{"formula": "Cr3Zn2O8 (100) surface", "sg": "No. 12", "case": "film thickness 14.2 Å", "xc": "r2SCAN", "vacuum work function [eV]": 5.72}
{"formula": "SnNi2BaSb", "sg": "No. 129", "case": "Mg_Sn defect, 25% Mg-doped", "xc": "HSE06", "N(E) within ~0.4 eV of EF [states/eV per atom]": 0.512}